Simulation summary

1. 4H-silicon carbide, vanadium-on-silicon substitution neighboring a beryllium-on-silicon substitution, 4H polytype, charge 0, spin 1/2, on the hexagonal site of Si and the quasi-cubic site of Si, about C1 symmetry, nucleus: Si with 4 C at 1.86 to 1.90 Å, 1.86 Å from the atom with the most spin, the highest in isotropic coupling's size of 3 such: PBEsol on HSE06 geometries net unpaired spin inside the atomic Voronoi polyhedron 0.011 electrons
2. regular Si-Si bond with 2 added F in the interfacial region of Si4O5N2 on Si(001), 0.1 Å from interface 2 on the amorphous Si4O5N2 side: r²SCAN (remark: one site in one model; a lower state of another sort isn't counted; not checked against measurements) binding energy (positive if bound) relative to 2 separate atoms of interstitial F 5.3 Å into the Si (Fermi level at the VBM of Si) 2.23 eV, binding energy (positive if bound) relative to 2 separate atoms of interstitial F 5.3 Å into the Si (Fermi level at mid-gap of Si) 2.99 eV, binding energy (positive if bound) relative to 2 separate atoms of interstitial F 5.3 Å into the Si (Fermi level at the CBM of Si) 3.36 eV
3. first intermediate in the aqueous cleavage of the Si-O bond of SiF3-OH by water (helped by H3PO4), 3 further explicit waters, etchant at 1 mol/L, associative path; at this point: adduct: ωB97M-V/SMD//B3LYP-D4 bond order (Wiberg) of the Si–O linkage to the departing fragment 0.71, IAO atomic charge at the Si centre 2.04 e, IAO partial charge of the leaving oxygen atom -0.88 e
4. interfacial O-vacancy–NH complex at the orthorhombic HfO2(100)/amorphous SiO2 interface, 0.7 Å from interface 1, on the orthorhombic HfO2 side: TASK (remark: one site in one model; the passivant doesn't stay bonded at the defect; its depth differs with its charge; the same calculation in HSE06 missed its lab check) (+4/+2) charge transition level above the VBM of orthorhombic HfO2 1.77 eV, (+2/0) charge transition level above the VBM of orthorhombic HfO2 1.47 eV
5. amorphous SiO2 with a surface OH density of 4.1 nm⁻², band of the antisymmetric Si-O stretch of O bonded to two Si (mixed with the O-C stretch of CH3 bonded to O; one mode per cell) at the reacting site after the step O-H* + Si(nPr)(OMe)3 → O-Si(OMe)3* + C3H8, cell area 1.5 nm²: PBEsol (remark: not checked against measurements; one small patch, and a learned potential made the glass; the product may have lower forms; rough, from few k-points) absolute IR intensity A per cell (E ∥ surface, both directions summed) 120 km/mol
6. tantalum (Im-3m, cubic), argon interstitial migration: RPBE on rescaled r2SCAN geometries (remark: not checked against measurements) migration barrier for 3D diffusion without ZPE correction 0.50 eV, ZPE-corrected 3D migration barrier (ZPE from r2SCAN) 0.49 eV
7. silicon-I, Fe_i–B_Si complex, total spin moment of 4 μB in the +1 charge state and 3 μB in the 0 charge state: DD-r2SCAN + one-dimensional multiphonon theory with HSE06 coupling (remark: the carrier changes its orbital on the way; such values missed their lab check badly, and real capture can be far faster) hole capture cross section by direct multiphonon emission at 300 K for the defect in charge state 0 6.6e-16 cm²
8. O-vacancy defect in an a-In-Ge-O film composition of In:Ge = 5:1 (atomic), averaged over 4 O sites, each coordinated by 3 In: HSE06 (remark: a learned potential made the glass; not checked against measurements) minimum one-hop energy barrier for vacancy migration, charge +2 0.70 eV
9. gas-phase reaction Hf(CH3O)(MeCp)2(CH3) + SiH(NH2)3 → HfH(MeCp)2(CH3) + Si(NH2)3(OCH3), second reactant: a molecular model of a hydride on nitride; surface modeled: silicon nitride: transition-state theory with Eckart tunneling on PBE0-D3(BJ)//ωB97X-D3(BJ) (remark: not checked against measurements; part of the path wasn't followed, so the barrier may be higher) log10 of the high-pressure-limit rate constant (cm³ molecule⁻¹ s⁻¹) at 100 °C -19.7, log10 of the high-pressure-limit rate constant (cm³ molecule⁻¹ s⁻¹) at 200 °C -19.1, log10 of the high-pressure-limit rate constant (cm³ molecule⁻¹ s⁻¹) at 300 °C -18.7, log10 of the high-pressure-limit rate constant (cm³ molecule⁻¹ s⁻¹) at 400 °C -18.3
10. elementary step SiHCH3* → SiCH3* + H* at the Si/Ti-terminated (0001) surface of Ti5Si3: rev-vdW-DF2 (remark: this method missed its lab check; the program warned about an electronic state; the barrier may be too low, as DFT didn't follow the whole path) activation energy from the adsorbed reactant 0.35 eV
11. Si(OH)F2–OSiH3 + H2O (aqueous Si–O cleavage, SiO2 cluster model), 6 additional explicit water molecules, pure water, associative mechanism: LC-ωPBE-D3(BJ)/SMD//B3LYP-D4 (remark: this method missed its lab check) complexation free energy at 25 °C (reactant complex minus separated reactants) 18.5 kJ/mol, ΔG of TS1 for Si-O bond formation at 25 °C with respect to the separate reactants 31.1 kJ/mol, free-energy difference at 25 °C (first intermediate, an adduct, minus separated reactants) 20.0 kJ/mol, Gibbs free energy change from the isolated reactants to the second transition state (hydrogen transfer) at 25 °C 18.2 kJ/mol, ΔG(IM2) relative to isolated reactants (adduct, T = 25 °C) 11.5 kJ/mol, ΔG(TS3, Si–O cleavage + H transfer) vs. separated reactants at 25 °C 32.8 kJ/mol
12. fluorinated α-Al2O3(0001) (15.3 bridging F/nm²) after adsorption of 4.4 HF/nm², 1.37 nm² surface cell: r2SCAN+rVV10 (remark: a rebuilt layer, which a real surface needn't reach; from a provisional projection) mean ICOHP of the intact back bonds to F before the modification (lifted surface Al bonded to 2 F of the added atoms) -4.83 eV, mean ICOHP of the intact back bonds to F after the modification (lifted surface Al bonded to 2 F of the added atoms) -4.88 eV
13. protonolysis channel of the gas-phase TaI5 + HN(CH3)2 reaction leading to Ta(N(CH3)2)I4 + HI: r2SCAN-D4//ωB97X-D3(BJ) (remark: the same calculation in ωB97M-V missed its lab check on transition metals' reaction enthalpies) enthalpy change from reactants to products at 298 K -11.3 kJ/mol
14. outward diffusion of B at the TiN(100) surface, B coverage 1.4 nm⁻², lowest-energy subsurface site (depth ≤ 2.15 Å) → lowest-energy adsorption site: RPBE on rescaled rev-vdW-DF2 geometries (remark: not checked against measurements; magnetic, but relaxed without spin; the highest saddle may be that of a move along the surface; the saddle leads to a state with a displaced host atom) overall ΔE‡ (no ZPE correction) 0.30 eV
15. first transition state in SiCN etching by aqueous H3PO4 with H3O⁺, modeled as Si-N bond breaking in the Si(CH3)(NH2)2-NHSiH3 cluster, 3 further explicit waters, etchant at 1 mol/L, its parts already together, associative path; at this point: Si-O forms: B3LYP-D4/C-PCM length of the Si–N bond to the leaving group 1.690 Å, magnitude of the imaginary vibrational frequency 96 1/cm, interatomic distance r(Si-O) for the developing bond 2.345 Å, ∠(incoming group···central atom–leaving group) 79 deg
16. β-Si3N4 (P63/m), B on Si's site next to Si on N's site, on the N site with 3 Si neighbours at a mean 1.74 Å, net spin 1 μB at charge -1 and 0 μB at charge -2, in a metastable form at charge -1: HISS (remark: one charge is never the lowest (negative U); the same atoms are lower as another defect; such values missed their lab check) vertical emission energy for radiative electron capture at charge state -1 1.43 eV, vertical optical ionization energy, electron to the conduction band, initial charge state -2 3.36 eV, vertical photoluminescence energy for hole capture at charge -2 3.26 eV, vertical photoionisation energy for hole release from charge state -1 5.19 eV
17. cubic yttrium oxide, N_O–Ge_Y complex, charge -2, C1 symmetry, atom: the defect's N, with 1 Ge and 3 Y as neighbours: r²SCAN largest eigenvalue of the on-site force-constant matrix (all other atoms held fixed) 21.8 eV/Å², on-site force constant along the intermediate principal axis (all other atoms fixed) 11.9 eV/Å², smallest eigenvalue of the on-site force-constant matrix with all other atoms held fixed 9.48 eV/Å²
18. the reaction Ir(EtCp)(chd)* → Ir(cyclo[C(CHCH3)CHCHCHCH])(chd)* + H* on Ir(211) precovered with 5.5 H per nm², 1.82 nm² cell, chd: 1,3-cyclohexadiene: RPBE//rev-vdW-DF2 apparent activation barrier, referenced to the gas-phase reactant 0.58 eV
19. monoclinic hafnium oxide (P21/c, monoclinic), Cu_i–N_O complex, 0 charge state, on the oxygen site with 4 hafnium neighbors between 2.14 and 2.25 Å: r²SCAN (remark: such values missed their lab check) initial-state ΔEB(O 1s), defective minus perfect crystal, for a single atom 2.4 Å from the defect centre (lower signed value of 2 site types there) 0.07 eV, initial-state ΔEB(O 1s) w.r.t. perfect crystal (one atom at r = 2.4 Å from defect center, higher-valued of 2 site types at this r) 0.52 eV, initial-state ΔEB(O 1s), defective minus perfect crystal, for a single atom 2.6 Å from the defect centre (lower signed value of 2 site types there) -0.18 eV, initial-state ΔEB(O 1s) w.r.t. perfect crystal (one atom at r = 2.6 Å from defect center, higher-valued of 2 site types at this r) 0.01 eV, O 1s initial-state CLS (binding-energy scale, perfect-crystal reference) of one atom at a distance of 2.8 Å from the defect centre 0.77 eV, O 1s initial-state CLS (binding-energy scale, perfect-crystal reference) of one atom at a distance of 2.9 Å from the defect centre 0.07 eV
20. amorphous InGaZnO4 with a surface OH density of 6.9 nm⁻², band of the C-C stretch of CH3 bonded to C (mixed with the rock of CH3 bonded to C; the higher in wavenumber of 2 such; one mode per cell) at the reacting site before the step O-AlMe(OiPr)* + H2O → O-Al(OH)(OiPr)* + CH4 (earlier: AlMe2(OiPr) monomer binds at O-H and loses Me as CH4), cell area 1.2 nm²: r2SCAN+rVV10 (remark: one small patch, and a learned potential made the glass) d_avg of the bonds involved in the stretching mode 1.516 Å, bond-projected interatomic force constant in Cartesian coordinates 18.8 eV/Å², band composition (share of the assigned motion) 58 %
21. ferroelectric Pca2_1 ZrO2(001) film sandwiched between Ti-terminated TiN(111) electrodes under short-circuit conditions, 8 cation planes thick, rock-salt TiN strained to fit the film, abrupt single-domain model, polarization counted from cubic fluorite, with 1/2 O removed and 1/2 F added for each outermost cation at its top interface, polarized toward the top interface, at the interface that the polarization points toward: r2SCAN+rVV10 (remark: not checked against measurements; the film reconstructed here) area-normalised count of contacts from film oxygen to electrode titanium 11.3 per nm², minimum d(O–Ti) across the interface (film O, electrode Ti) 2.04 Å, ⟨d⟩ of O(film)–Ti(electrode) contacts 2.16 Å, area-normalised count of contacts from film fluorine to electrode titanium 3.8 per nm², minimum d(F–Ti) across the interface (film F, electrode Ti) 2.07 Å, ⟨d⟩ of F(film)–Ti(electrode) contacts 2.15 Å
22. wurtzite aluminum nitride (P63mc, hexagonal), Sc_Al–Be_Al complex, charge 0, spin 1/2, about C1 symmetry, nucleus: Be with 3 N at 1.68 to 1.74 Å, part of the defect, 2.6 Å from the atom with the most spin: HSE06 ⁹Be Fermi contact parameter 1.03 MHz, ⁹Be anisotropic hyperfine parameter b (A∥ = a + 2b) -0.56 MHz, beryllium-9 nuclear quadrupole coupling constant (NQCC) 2.03 MHz, EFG asymmetry parameter η 0.01, net unpaired spin inside the atomic Voronoi polyhedron 0.006 electrons, spin-up minus spin-down s occupation in the atom's PAW sphere -0.001 electrons
23. a shorted capacitor of wurtzite Al0.67Sc0.33N (0001) between Al(111) electrodes, 8 cation planes thick, ordered alloy with zigzag chains of the rarer cation, fcc Al strained to fit the film, abrupt single-domain model, polarized from bottom to top, with one N moved from the film's outermost layer into the electrode at the bottom interface, one per 55 Å², neutral cell: RPBE on r2SCAN+rVV10 geometries (remark: not checked against measurements; an electrode reconstructed) N transfer energy from the film into the electrode 1.55 eV
24. amorphous Ga-Zn oxide (Ga:Zn = 2:1), O atom (bonded to 1 Ga and 2 Zn; 3.33 Å from the defect) at an O vacancy (charge 0; the missing O was bonded to 2 Ga and 1 Zn; nearest metals Ga at 1.4 Å, Ga at 1.7 Å, Zn at 2.1 Å, Ga at 3.5 Å and Ga at 3.8 Å): LAK on r2SCAN geometries (remark: such values missed their lab check; a learned potential made the glass) nuclear quadrupole coupling constant C_Q of ¹⁷O 5.19 MHz